Computed values

* InGaAlAs3 [P3m1, No. 156], (11-20) surface plane, 8.3 Å slab: rVV10 electron affinity χ 4.0 eV